Calculations on an O atom (bonded to 1 Ga and 3 Zn; 3.94 Å from the defect) at an O vacancy holding one H (charge +1; as H on metal; the missing O was bonded to 1 In, 1 Ga and 1 Zn; nearest metals Ga at 1.7 Å, Zn at 2.0 Å, In at 2.3 Å, Ga at 2.8 Å and Ga at 3.3 Å) in amorphous InGaZnO4 of low density (5.53 g/cm³) with DFT-r2SCAN (remark: such values missed their lab check; a learned potential made the glass; includes a lasting rearrangement of the glass) yield a nuclear quadrupole coupling constant C_Q of ¹⁷O of -4.07 MHz and an electric field gradient asymmetry parameter of 0.55.